Calculated properties

We ran DFT-r2SCAN on the (110) surface of MgTe [F-43m] (9.2 Å film) and found that its ionization energy is 6.1 eV.
When the (001) surface of Sc3Ga2N5 [C2/m] (9.8 Å film) is calculated with DFT-PBEsol, the ionization energy is 5.2 eV.